DFT results

formula  theory  remark  E_th (thermochemical, 0 K) [eV]
the gas-phase dissociative electron attachment e⁻ + AlH2(CF3) → AlH2 + CF3⁻  ωB97M-V//ωB97X-D3(BJ)  not checked against measurements  1.68
gas-phase dissociative electron attachment e⁻ + ZnH(NEtMe) → Zn(NEtMe) + H⁻  r2SCAN-D4//ωB97X-D3(BJ)  not checked against measurements  2.75
gas-phase dissociative electron attachment e⁻ + As(OEt)2 → As(OEt)⁻ + OEt  B2GP-PLYP-D3(BJ)//ωB97X-D3(BJ)  not checked against measurements; a structure keeps a stray imaginary mode  2.23
gas-phase dissociative electron attachment e⁻ + InMe(tBu) → In(tBu)⁻ + CH3  r2SCAN-D4//ωB97X-D3(BJ)  not checked against measurements  0.69